Computed values

With HSE, we obtain for Ba2MgSeO6 (100) in Fm-3m, No. 225 (MgSeO4 termination above O, from the bulk band edges) an electron affinity (EA) of 4.79 eV.
Calculations on the (001) surface of AgVTeO5 in P21/c (ending in half a plane of O over Te, Ag, O, O, O, V, half a plane of O and 2 O, from the bulk band edges) with r²SCAN yield an electron affinity (EA) of 3.17 eV.
Calculations on the (1-11) surface of AlPSe3S in P1 (ending in half a plane of Se over AlP, from the bulk band edges) with HSE yield an electron affinity (EA) of 5.21 eV.
With r2SCAN+U, we obtain for chromium(II) orthosilicate (010) in Fddd, No. 70 (CrO2 termination above Si, from the bulk band edges) an electron affinity (EA) of 3.33 eV.
Calculations on GdP5 (010) in P21/m, No. 11 (P termination above P, P and P, from the bulk band edges) with r²SCAN yield an electron affinity (EA) of 5.03 eV.
With HSE, we obtain for Zn2MnTa2O8 (010) in C2/c, No. 15 (4 O termination above 2 O, from the bulk band edges) an electron affinity (EA) of 2.32 eV.
Calculations on GeNTe (001) in C2/m, No. 12 (Te termination above Ge, from the bulk band edges) with HSE yield an electron affinity (EA) of 3.48 eV.
Calculations on the (0001) surface of K3NaP2O6F2 in P-3m1 (ending in half a plane of K over F, from the bulk band edges) with HSE yield an electron affinity (EA) of -0.54 eV.